Compound, Space group, System, Functional, Result
SrAlGeO3(BO3), R-3, -, r²SCAN, volume 11 Å³/atom
Mn2Co4InSn, R-3m, "double counting: fixed, bands: r2scan, kelvin: 600", "r2SCAN+DMFT at 600 K with a fixed double counting, paramagnetic, with an assumed rate for phonons", resistivity at 600 K by DMFT 196 μΩ cm; paramagnet's Seebeck coefficient at 600 K by DMFT -9 μV/K
Nd3ON2, Immm, -, r²SCAN, width of the clear window above the lowest plasmon 0.50 eV; width of the hyperbolic range of photon energy 0.00 eV; chroma C* 31; lightness L* 32; redness a* 18; yellowness b* -25
Cs2AgTaTe4, Fddd, -, r2SCAN+rVV10, density 5.50 g/cm³; cohesive energy 3.68 eV/atom
VO, Pm-3m, -, r²SCAN, largest atomic moment 0.63 μB; magnetisation 0.05 T; size of the spin polarisation at Fermi level 15 %; lead of parallel spins over the best other order -7.7 meV per magnetic atom
Rb2GeBr6, Fm-3m, (3 1 1) facet, r2SCAN+rVV10, surface energy 0.2 J/m2
Li3LuAt6, C2, -, HSE06 with independent particles, Abbe number on HSE06's bands 16.1; electronic permittivity by independent particles on HSE06's bands 4.46; absorption coefficient at 193 nm on HSE06's bands 94.80 per μm
Zn2(BF4)As, Cc, -, HSE, calculated band gap 3.6 eV